Calculated properties

Q: What does optB88-vdW give for hexagonal MoP (11-20) (slab thickness = 8.0 Å)?
A: The density of states N(E) averaged over approximately EF ± 0.2 eV is 0.935 states/eV per atom.

Q: What does vdW-DF-cx give for rock-salt LuBi (001) (slab thickness = 18.4 Å)?
A: The density of states N(E) averaged over approximately EF ± 0.2 eV is 0.150 states/eV per atom.

Task: estimate the DFT (PBE) result for monoclinic Zr5C2N3 (100) (space group C2/m, No. 12) (slab thickness = 14.6 Å).
Answer: density of states N(E) averaged over approximately EF ± 0.2 eV 0.250 states/eV per atom

Task: estimate the DFT (PBE) result for bcc W (110) (slab thickness = 8.9 Å).
Answer: density of states N(E) averaged over approximately EF ± 0.2 eV 0.732 states/eV per atom

Task: estimate the DFT (PBE) result for NiTeSe (space group P3m1).
Answer: density of states N(E) averaged over approximately EF ± 0.2 eV 0.479 states/eV per atom and mean carrier speed at the Fermi energy 5.468 10⁵ m/s

Task: estimate the DFT-LDA result for monoclinic ZrTaN2 (010) (space group C2/m, No. 12) (slab thickness = 7.6 Å).
Answer: density of states N(E) averaged over approximately EF ± 0.2 eV 0.561 states/eV per atom

Task: estimate the vdW-DF-C09 result for a (100) film of LaGaAl (about 13 Å thick (on the ordered crystal's own axes), with Zn for the outermost Al).
Answer: density of states N(E) averaged over approximately EF ± 0.2 eV 0.911 states/eV per atom

Task: estimate the r2SCAN meta-GGA result for the (010) surface of CoNiGe2 (space group Pmn21) (16.0 Å film).
Answer: density of states N(E) averaged over approximately EF ± 0.2 eV 0.575 states/eV per atom

Q: What does DFT (PBE) give for the (001) surface of NiFe (space group P2/m) (22.6 Å film)?
A: The density of states N(E) averaged over approximately EF ± 0.2 eV is 0.870 states/eV per atom, the degree of spin polarisation around EF is -62.46 % and the largest atomic spin magnetic moment is 2.810 μ_B.

Task: estimate the revPBE result for trigonal In2NAs (space group P3m1, No. 156).
Answer: density of states N(E) averaged over approximately EF ± 0.2 eV 0.185 states/eV per atom

Task: estimate the DFT (PBEsol) result for a film, in (0001) orientation, of Cu (thickness: approx. 15 Å).
Answer: density of states N(E) averaged over approximately EF ± 0.2 eV 0.342 states/eV per atom

Task: estimate the DFT (PBEsol) result for a film, in (111) orientation, of Au (t ≈ 9 Å, outermost Au atoms replaced with Fe) (remark: doubtful).
Answer: density of states N(E) averaged over approximately EF ± 0.2 eV 0.707 states/eV per atom